Computed values

crystal & system & method & remark & result \\
\hline
substitutional fluorine impurity (F_O) in amorphous In-Ga-Zn-O of composition In:Ga:Zn = 10:1:1 & site average & HISS & a learned potential made the glass; not checked against measurements & reaction energy for filling the oxygen vacancy with ½F2 (charge state +2 → +1, Fermi level at the CBM, negative if favorable) -4.92 eV \\
nitrogen incorporated in place of oxygen in the amorphous In2O3 network & O site originally coordinated by four In atoms at 2.12, 2.13, 2.26 and 2.36 Å & HISS & a learned potential made the glass; not checked against measurements, and a related check on crystals missed; one site in one model & reaction energy for filling the oxygen vacancy with ½N2 (charge state 0 → -1, Fermi level at the CBM, negative if favorable) 0.25 eV; reaction energy for filling the oxygen vacancy with ½N2 (charge state +2 → -1, Fermi level at the CBM, negative if favorable) 0.04 eV \\
N_O in low-density a-InGaZnO4 (5.53 g/cm³) & O site, original bond lengths Ga–O 1.86 Å, Zn–O 1.94 Å, In–O 2.32 and 2.40 Å & DD-PBE0 & a learned potential made the glass; not checked against measurements, and a related check on crystals missed; one site in one model & reaction energy for filling the oxygen vacancy with ½N2 (charge state 0 → -1, Fermi level at the CBM, negative if favorable) -0.23 eV; reaction energy for filling the oxygen vacancy with ½N2 (charge state +2 → -1, Fermi level at the CBM, negative if favorable) -1.29 eV \\
amorphous indium zinc oxide (1:2 In:Zn) with one O replaced by F & O site originally coordinated by four In atoms at 2.11, 2.13, 2.26 and 2.32 Å & DD-PBE0 & a learned potential made the glass; not checked against measurements; one site in one model; includes a lasting rearrangement of the glass & reaction energy for filling the oxygen vacancy with ½F2 (charge state 0 → +1, Fermi level at the CBM, negative if favorable) -3.82 eV; reaction energy for filling the oxygen vacancy with ½F2 (charge state +2 → +1, Fermi level at the CBM, negative if favorable) -4.77 eV \\